Calculated properties

| Crystal | Space group | Theory | Remark | Result |
|---|---|---|---|---|
| Ti5Ga3H | P63/mcm | a learned potential, quasi-harmonic to first order, on a structure that the potential relaxed and DFT didn't | - | thermal expansion along c at 300 K by a learned potential 15.7 10⁻⁶/K |
| BeTaB | P-6m2, hexagonal | r²SCAN | - | energy of formation -0.73 eV per atom |
| NbGaSr2O6 | I4/m, tetragonal | r²SCAN | - | density 5.88 g/cm³; energy above competing phases -28 meV/atom; cohesive energy 5.97 eV/atom |
| Sr7Cl2F12 | P-6 | r²SCAN | without LO-TO splitting | top optical phonon 379 cm⁻¹ |